Computed values

HSE06 on r²SCAN geometries predicts that an O atom (bonded to 2 In and 1 Ga; 2.88 Å from the defect) at an O vacancy holding one H (charge -1; as H on metal; the missing O was bonded to 3 In and 1 Ga; nearest metals Ga at 1.6 Å, In at 2.3 Å, In at 2.6 Å, In at 3.0 Å and In at 3.6 Å) in amorphous InGaO_x (In/Ga = 3/1) (remark: such values missed their lab check; a learned potential made the glass; it may ionize in a larger cell; metals trap two of the electrons, and in HSE06 such forms are almost never as stable as charge +1) has a quadrupole coupling C_Q of ¹⁷O of 4.78 MHz. DFT-r2SCAN predicts that an O atom (bonded to 2 In and 1 Ga; 3.85 Å from the defect) at an O vacancy (charge 0; the missing O was bonded to 1 In, 1 Ga and 2 Zn; nearest metals Ga at 1.7 Å, Zn at 1.9 Å, Zn at 2.0 Å, In at 2.9 Å and Ga at 3.2 Å) in amorphous 4:2:3 indium-gallium-zinc oxide (remark: such values missed their lab check; a learned potential made the glass) has a quadrupole coupling C_Q of ¹⁷O of 6.49 MHz and a field-gradient asymmetry η of 0.18.